{"compound": "CuAu-type In₀.₅Ga₀.₅As", "system": "complex formed by substitutional zinc on the gallium site and an interstitial hydrogen atom (Zn_Ga–Hᵢ), In and Ga in alternate (001) planes (the real alloy is mostly random), charge 0, Cs symmetry, local vibrational mode: the highest of 3, mainly a stretch of As-H", "method": "r2SCAN", "remark": "the neighbours' giving way would lower it by roughly 1%", "anharmonic fundamental wavenumber (along this mode alone) [cm-1]": 2040, "anharmonic first-overtone wavenumber [cm-1]": 4038, "anharmonic fundamental wavenumber (with D in place of H) [cm-1]": 1462, "anharmonic H/D wavenumber ratio": 1.395, "anharmonic change of the wavenumber (from the harmonic one) [%]": -3.1}